Crystal; Space group; System; Functional; Remark; Result
PdSi (palladium monosilicide); Pnma, orthorhombic; single Si self-diffusion hop by the vacancy mechanism, d = 3.54 Å, Δ(x, y, z) = (-0.5, 0, 0.36) in fractional coordinates; r2SCAN; not checked against measurements; energy barrier 1.52 eV
otherwise H-covered Si(001)-(2×1) with SB steps (nonrebonded); -; reaction SiHCl3(g) → SiCl3* + H* (dissociative adsorption) at two neighbouring atoms of a step's edge (bare Si and bare Si), in-plane supercell area 4.73 nm²; r2SCAN+rVV10; -; "length of the new Si-Si bond in the product 2.37 Å; length of the new H-Si bond in the product 1.49 Å"
Re(0001) with 1.0 Cl per nm² on its terrace; -; etch step *ReCl + *Cl → ReCl2(g) (the Re is an adatom, and takes Cl from the terrace), 1.05 nm² cell; RPBE//r2SCAN+rVV10; not checked against measurements; reaction energy (to the adsorbed products, before desorption) 0.31 eV
C; Fd-3m; N on C's site next to interstitial H, charge 0, C3v symmetry, local vibrational mode: the highest of 2, mainly a stretch of C-H; r2SCAN; -; "anharmonic fundamental wavenumber (along this mode alone) 3257 cm-1; anharmonic first-overtone wavenumber 6463 cm-1; anharmonic fundamental wavenumber (with D in place of H) 2391 cm-1; anharmonic H/D wavenumber ratio 1.362; anharmonic change of the wavenumber (from the harmonic one) -3.0 %"
non-crystalline InGaZnO4; -; In atom (bonded to 5 O at 2.06 to 2.22 Å), defect-free, melt-quenched sample 5; r2SCAN; "such values missed their lab check, which had only other elements; a learned potential made the glass; the sign means little, as η is near 1"; "quadrupole coupling C_Q of ¹¹⁵In -215 MHz; field-gradient asymmetry η 0.98"
BN; F-43m; interstitial Zn, charge +2; r2SCAN; -; "on-site force constant of Zn (softest direction) 12.2 eV/Å²; on-site force constant of Zn (intermediate direction) 32.5 eV/Å²; on-site force constant of Zn (stiffest direction) 47.2 eV/Å²"
β-silicon carbide; -; Pt at the C position (Pt_{C}), with 1 × 10²⁰ cm⁻³ of charge-neutral defects; HSE06 (partly with r2SCAN force constants) + T-matrix and Boltzmann transport; "the same calculation in r2SCAN missed its lab check; from a small supercell, whose images affect the defect strongly"; "mean phonon-defect scattering rate from the force-constant change alone (2 THz) 0.14 ns⁻¹; mean phonon-defect scattering rate from the force-constant change alone (3 THz) 0.87 ns⁻¹; mean phonon-defect scattering rate from the force-constant change alone (4 THz) 3.7 ns⁻¹; mean phonon-defect scattering rate from the force-constant change alone (6 THz) 53 ns⁻¹; mean phonon-defect scattering rate from the force-constant change alone (8 THz) 160 ns⁻¹; mean phonon-defect scattering rate from the force-constant change alone (12 THz) 99 ns⁻¹"
dissociation of AlH3(AsH3) into AlH2(AsH3) and H in the gas phase; -; -; r2SCAN-D4//ωB97X-D3(BJ); not checked against measurements; bond dissociation energy at 0 K 3.39 eV
reaction acac* → CH3C(O)CHC(CH2)O* + H* on Si-terminated PtSi(011) (axes b < a < c); -; acac: acetylacetonate; rev-vdW-DF2; -; "C-H distance in the transition state (breaking bond) 1.44 Å; magnitude of the transition state's imaginary frequency (rigid slab) 957 cm-1; net Bader charge on the adsorbate in the transition state -1.53 e; zero-point correction to the forward barrier -0.14 eV"
vapor-phase ligand metathesis of Ga(CH3)3 with BH3 giving GaH(CH3)2 and BH2CH3; -; -; ωB97M-V//ωB97X-D3(BJ); not checked against measurements; "reaction enthalpy at 298 K -24.5 kJ/mol; Gibbs energy of reaction at 100 °C and 1 bar -32.4 kJ/mol; Gibbs energy of reaction at 200 °C and 1 bar -34.9 kJ/mol; Gibbs energy of reaction at 300 °C and 1 bar -37.4 kJ/mol; Gibbs energy of reaction at 400 °C and 1 bar -39.9 kJ/mol"
Ag (silver); Fm-3m, cubic; (111) intrinsic stacking fault, 2% in-plane biaxial tension (strain); LDA on r2SCAN geometries; not checked against measurements; fault energy 38.2 mJ/m²
Si36N22C28H54 model of a-SiCN:H at 39 at% H; -; reaction Si-H + CH3OH → Si-OCH3 + H2 of one molecule with one Si-H bond, single site chosen for low TS energy, bond length: 1.5 Å, attacked Si coordination: 2 H + 1 N + 1 C, leaving H coordination: 1 Si; r2SCAN+rVV10; "barely checked against measurements; the glass is a bond-switching model; probably about 0.2 eV too low, to judge by coupled cluster on molecules"; "transition-state energy (relative to the free gas and the empty glass) 0.87 eV; activation barrier (from the molecule's lowest state beside the bond) 1.47 eV"
Nb(110) with a terrace F coverage of 3.3 nm⁻²; -; etch step *NbF2 + *F → NbF3(g) (the Nb is an adatom, and takes F from the terrace), 1.23 nm² slab cell; r2SCAN+rVV10; -; Bader charge of the reacting F atom at the transition state -0.77 e
the second transition state in the aqueous cleavage of the Si-O bond of Si(OH)2(O⁻)-OSiH3 (a cluster model of SiO2 in an alkali) by H3PO4; -; "3 further explicit waters, etchant at 1 mol/L, associative path; at this point: Si-O breaks and H transfer"; B3LYP-D4/C-PCM; -; "Si-O distance (bond to the leaving group) 1.908 Å; magnitude of the imaginary frequency 680 cm-1"
zinc-blende SiGe; -; vacant Ge site (Va_{Ge}), an ordered alloy, charge -3, spin 1/2, about C2v symmetry, nucleus: Ge with 4 Si at 2.41 to 2.46 Å, 4.35 Å from the atom with the most spin, mean of 4 alike; PBEsol on HSE06 geometries; "a lower, rearranged state exists; the state is in doubt"; net spin on the atom (in its Voronoi cell) 0.012 electrons
amorphous phase of In-Ga-Zn-O with 1:1:2 cation stoichiometry; -; Zn atom (bonded to 5 O at 2.05 to 2.10 Å), defect-free, melt-quenched sample 6; r2SCAN with semicore states; "such values missed their lab check; a learned potential made the glass"; quadrupole coupling C_Q of ⁶⁷Zn 19.7 MHz
glassy HfAl2O5; -; reaction Al-O + HF → Al-F + H-O of one molecule with one Al-O bond, one scissile bond of 1.85 Å selected for a low-lying transition state, with 5 O around the target Al and 3 Al around the leaving O, whose other bonds are at 95° and 125° to it; r2SCAN+rVV10; a learned potential made the glass; calculated gap of the cell at Γ (before the molecule comes) 4.47 eV
amorphous SiO2 with 4.1×10¹⁴ OH/cm²; -; "reaction O-H* + HfCp2Cl2 → O-Hf(C5H5)2Cl* + HCl (HfCp2Cl2 = dichlorobis(cyclopentadienyl)hafnium) at a full inhibitor layer of (dimethylamino)trimethylsilane (bound by SiMe3(NMe2) + H* → SiC3H9* + C2H7N; 2.8 per nm²), less one molecule per cell,, surface cell area 1.45 nm², p = 10 Pa"; transition-state theory on rev-vdW-DF2//r2SCAN+rVV10; "not checked against measurements; one patch of a glass that a learned potential made; the slab has a lower form; with estimated vibrations"; "Arrhenius activation energy of the reaction from the adsorbed state (250 °C) 1.43 eV; log10 of the rate constant of the reaction from the adsorbed state in s⁻¹ (250 °C) -2.1; log10 of the reverse rate constant in s⁻¹ (250 °C) 12.1; log10 of the reaction probability per collision (250 °C) -13.5"
amorphous Si3N4 film surface with NH2 and NH site densities of 4.3 and 4.3 nm⁻², respectively; -; inhibitor layer of iodoethane (bound by EtI + H* → C2H5* + HI), in-plane cell area 1.16 nm²; rev-vdW-DF2//r2SCAN+rVV10; "r2SCAN+rVV10 missed its lab check on layers' densities and losses; one patch of a glass that a learned potential made; the full layer is unfavourable at 200 °C and 100 Pa; the slab has a lower form; this layer may not form"; saturation coverage (until sites run out or further molecules gain over 0.5 eV less than the first) 5.2 molecules per nm²
non-crystalline RhAl; -; structure obtained by quenching the liquid; r2SCAN on PBEsol geometries; a learned potential made the glass; "rough share of the projected density of states at the Fermi level (on Rh) 93 %; rough share of the projected density of states at the Fermi level (on Al) 7 %"
O-Ru(EtCp)* on amorphous Ta2O5 (4.7 OH nm⁻²) formed from Ru(EtCp)2 and O-H* by EtCpH elimination; -; reaction Ru(EtCp)* + H2 → RuH(EtCp)* + H* (with that H on an atom that held the fragment), surface cell area 1.27 nm², p = 10 Pa; transition-state theory on r2SCAN+rVV10; "not checked against measurements; one patch of a glass that a learned potential made; the slab has a lower form"; log10 of the reverse rate constant in s⁻¹ (250 °C) 8.4
O_i defect in amorphous In-Ga-Zn oxide, cation ratio In:Ga:Zn = 4:1:1; -; at a site where it rests at charge 0 as a peroxide ion, with O bonded to Ga at 1.94 Å, Zn at 2.11 Å, In at 2.47 Å, and O bonded to In at 2.25 Å, In at 2.29 Å; HSE06; "a learned potential made the glass; not checked against measurements, and a related check on crystals missed; one site in one model"; transition level above valence band (0/-2) 1.53 eV
amorphous oxide of In and Ga in the atomic ratio 1:1; -; "O atom (bonded to 4 In; 2.84 Å from the defect) at interstitial H (charge -1; as H on metal; nearest metals In at 1.9 Å, In at 2.3 Å, In at 2.7 Å, In at 3.2 Å and Ga at 3.4 Å)"; HSE06 on r2SCAN geometries; "such values missed their lab check; a learned potential made the glass; usually not the lowest form at this charge"; quadrupole coupling C_Q of ¹⁷O -1.79 MHz
NH4⁺-assisted Ga–N cleavage by aqueous HF2⁻ in the Ga(OH)2(H2O)-NHGa(OH)2(H2O) model of GaN; -; 3 additional explicit water molecules, 1 M preassociated etchant, incoming ligand binds to the metal first; ωB97M-V/SMD//B3LYP-D4; "this method missed its lab check; the metal has fewer neighbors than in many solids, so may react far more easily than its film; the metal may hold too few waters; ωB97M-V's barriers on metals are below measured ones; forms with a further bridge, which can be much lower, were left out"; "gas-phase electronic part of the Gibbs energy barrier at 25 °C 70.9 kJ/mol; continuum solvation part of the Gibbs energy barrier at 25 °C 12.8 kJ/mol; zero-point part of the Gibbs energy barrier at 25 °C -10.6 kJ/mol; thermal enthalpy part of the Gibbs energy barrier at 25 °C 1.8 kJ/mol; entropic (-TΔS) part of the Gibbs energy barrier at 25 °C -6.1 kJ/mol"
bare Mo(110); -; "tetrakis(dimethylamido)hafnium adsorbed on a full inhibitor layer of 3-hexyne (bound by hexyne → C6H9* + ½ H2; 3.3 per nm²), less one molecule per cell,, 1.54 nm² cell"; transition-state theory on rev-vdW-DF2//r2SCAN+rVV10; "not checked against measurements; with estimated vibrations"; log10 of the rate constant of molecular desorption in s⁻¹ (150 °C) 11.9
the transition state of the gas-phase reaction HfCpCl3 + Si(OH)(NH2)3 → Hf(OSi(NH2)3)CpCl2 + HCl; -; "singlet path; second reactant: a molecular model of a silanol on nitride; surface modeled: silicon nitride"; ωB97X-D3(BJ); another of the model's groups binds in the highest saddle, which may lie too low; "magnitude of the imaginary frequency 115 cm-1; Hf-N distance (additional bond between the two reactants) 2.37 Å; Hf-N Mayer bond order (additional bond between the two reactants) 0.45; total Hirshfeld charge on the first reactant's atoms -0.07 e"
hydroxylated β-Ga2O3(010), with 5.8 terminal OH and 5.8 bridging OH per nm², after replacing 5.8 OH per nm² by Cl; -; removal of one surface atom as GaCl3(g), 1.37 nm² cell; RPBE//r2SCAN+rVV10; "not checked against measurements; an upper bound"; removal energy (at the easiest site found, with any ligands taken from the surface) 0.90 eV
amorphous In-Ga-Zn oxide (In:Ga:Zn = 2:1:2); -; "Ga atom (with a share of the trapped electrons; neighbours O at 1.86, 1.90, 1.91 and 1.99 Å; nearest metal In at 2.65 Å; 2.7 Å from the defect) at interstitial H (charge -1; as a hydroxyl; nearest metals Zn at 2.3 Å, In at 2.5 Å, Zn at 2.5 Å, In at 2.6 Å and Ga at 2.7 Å)"; r2SCAN; "such values missed their lab check; a learned potential made the glass; it may ionize in a larger cell; metals trap two of the electrons, and in HSE06 such forms are almost never as stable as charge +1; includes a lasting rearrangement of the glass"; "quadrupole coupling C_Q of ⁷¹Ga -8.7 MHz; field-gradient asymmetry η 0.82"
aqueous reaction SiF3(OSi(OSiH3)3) + H3PO4 → SiF3(OP(O)(OH)2) + Si(OH)(OSiH3)3; -; 1 mol dm⁻³ in pure water, undissociated forms, no explicit solvent; DLPNO-CCSD(T)/CBS//B3LYP-D4 plus ωB97M-V/SMD solvation; checked against only a few measurements; Gibbs energy of reaction at 25 °C 19.5 kJ/mol
shorted thin-film capacitor of wurtzite-structured Al0.67Sc0.33N(0001) with N-terminated HfN(111) as top and bottom electrodes; -; single-domain ordered alloy film of 8 cation planes, less abundant cation in zigzag chains, atomically sharp contacts to rock-salt HfN strained to the film, first plane at the interface P points away from; r2SCAN+rVV10; "not checked against measurements; an electrode reconstructed"; "out-of-plane polar cation-anion offset in cation plane 1 0.46 Å; out-of-plane polar cation-anion offset in cation plane 2 0.48 Å; out-of-plane polar cation-anion offset in cation plane 3 0.48 Å; out-of-plane polar cation-anion offset in cation plane 4 0.48 Å; out-of-plane polar cation-anion offset in cation plane 5 0.48 Å; out-of-plane polar cation-anion offset in cation plane 6 0.48 Å"
isolated neutral B–Pb atom pair; -; lowest potential curve found, separated-atom asymptote set to zero; scalar-relativistic ωB97M-V; not checked against measurements; "interaction energy (0.5 Å apart) 693.3 eV; interaction energy (0.6 Å apart) 398.8 eV; interaction energy (0.7 Å apart) 234.9 eV"
gaseous CH4; -; name: methane; CCSD(T)//ωB97X-D3(BJ); -; "vertical ionization energy 14.37 eV; adiabatic ionization energy 12.56 eV"